ScPdNi4 [F-43m]
functional: SevenNet-0 (machine-learned potential)
remark: without LO-TO splitting
top zone-centre optical mode: 333 cm-1